DFT results

compound  space group  functional  room-temperature resistivity [μΩ-cm]
tetragonal HfRhPtIn  I-4m2, no. 119  r2SCAN  30.0
orthorhombic La3LuS4  Cmmm, no. 65  r2SCAN  27.5
tetragonal YZrSb  P4/nmm, no. 129  r2SCAN  43.6
cubic Ti3Mo5  Im-3m, no. 229  PBEsol  17.5